DFT results

SrAg2SnS4 (I222, orthorhombic) / PET-OMat-S+D3(BJ) (machine-learned potential) / shear modulus (Hill average): 15.58 GPa / Young's modulus (Hill average): 41.86 GPa / Poisson's ratio (Hill average): 0.344 / longitudinal speed of sound in a polycrystal: 3.648 km/s / transverse speed of sound in a polycrystal: 1.780 km/s / elastic Debye temperature: 208.6 K
W3VS7Se (P3m1, trigonal), point defect Br_Se, 1/4 substitution / HSE06+D3(BJ) (remark: doubtful: it includes the strain energy of another functional's geometry) / substitution energy: 1.00 eV
SrCrF4 (I4/mcm), neutral Sr interstitial, 24-atom cell / PBEsol+DMFT / largest lasting moment of a d shell in the paramagnet: 4.923 μB / largest instantaneous moment of a d shell: 4.931 μB
Sc5SnTe5 (C2/m, monoclinic), (1 0 0) surface plane, 6.1 Å thin film / HSE12s / calculated band gap: 0.00 eV